Sc2ReRu (space group Fm-3m), (110) surface | DFT (r2SCAN) | work function 3.37 eV
Ga3Ta5C (0001) surface (space group P6_3/mcm) | DFT (r2SCAN) | work function 3.63 eV
LiMgGa (space group P4/nmm), (110) surface | DFT (r2SCAN) | work function 2.94 eV
Ti2MgN3 (131) surface (space group C2/m) | DFT (r2SCAN) | work function 2.93 eV
InGeTe2 (21-34) surface (space group R-3m) | r2SCAN+rVV10 | work function 4.41 eV
ZnSb2 (103) surface (space group I4_1/amd) | DFT (r2SCAN) | work function 4.78 eV
chromium diboride (CrB2) (space group P6_3/mmc), (11-20) facet, treated as non-magnetic | DFT (r2SCAN) | work function 3.57 eV; vs experiment: CrB2 (P6/mmm): work function 3.18 eV
PtCo2 (310) surface (space group Cmcm) | DFT (r2SCAN) | work function 4.94 eV